{"formula": "SnIrNiMnV4", "sg": "P4/mmm", "case": "spin-restricted", "xc": "r2SCAN", "cell volume per atom [A^3/atom]": 14}
{"formula": "auric selenide", "sg": "P2_1/m", "case": "spin-restricted", "xc": "r²SCAN+rVV10", "heat of formation [eV/atom]": 0.0}
{"formula": "Sn2MgY3", "sg": "Immm", "xc": "r2SCAN", "cell volume per atom [A^3/atom]": 28}
{"formula": "HfNbMn3Ge", "sg": "P63mc", "case": "(11-20) surface", "xc": "r2SCAN", "E_surf [J/m2]": 1.8}
{"formula": "TcClF3", "sg": "Imm2", "xc": "r²SCAN+rVV10", "net magnetization [μ_B/atom]": 0.0}
{"formula": "NbFe2Sb", "sg": "Fm-3m", "xc": "r²SCAN+rVV10", "cell volume per atom [A^3/atom]": 15}
{"formula": "Ru2SO6", "sg": "P-1", "xc": "r²SCAN+rVV10", "cell volume per atom [A^3/atom]": 13}
{"formula": "Sn2Tl2S3", "sg": "C2/c", "xc": "r²SCAN+rVV10", "bulk elastic modulus [GPa]": 24}
{"formula": "Bi2Sb2Te3", "sg": "R-3m", "xc": "r²SCAN+rVV10", "calculated density [g cm⁻³]": 7.34, "energy above the lowest-energy combination of other phases [meV/atom]": 15, "E_coh [eV/atom]": 2.75, "electronic density of states at the Fermi level N(EF) [per eV per atom]": 0.02}
{"formula": "Fe6Ca2O11", "sg": "R-3m", "xc": "HSE06", "calculated smallest direct band-gap energy Eg,dir [eV]": 4.14}
{"formula": "HfCu2O5", "sg": "P2_1", "xc": "r2SCAN", "calculated density [g cm⁻³]": 6.90, "energy above the lowest-energy combination of other phases [meV/atom]": 96, "E_coh [eV/atom]": 5.26, "electronic density of states at the Fermi level N(EF) [per eV per atom]": 0.16}
{"formula": "Co3Mn2MoB3", "sg": "Pmma", "xc": "r2SCAN", "bulk elastic modulus [GPa]": 245}